First-principles data

BaNb4O6(001) [P4/mmm]/palladium monosilicide (011) [Pnma] was studied in r²SCAN+rVV10, where its ideal work of separation equals 1.32 J/m2, its shortest interatomic distance across the interface equals 1.75 angstrom and its contact potential difference equals -1.88 eV.

Pm-3m SrZrO3(100) on C2/m Ga2O3(100) was studied in r²SCAN+rVV10, where its ideal work of separation equals 1.95 J/m2, its shortest interatomic distance across the interface equals 1.99 angstrom and its dipole-induced potential shift at the interface equals -1.65 eV.